Computed values

ordered ZrSe2.5S0.5 in Pm | r2SCAN+rVV10 | bulk modulus B0: 39 GPa
Y5Ru2Bi in I4/mcm | r2SCAN+rVV10 | bulk modulus B0: 64 GPa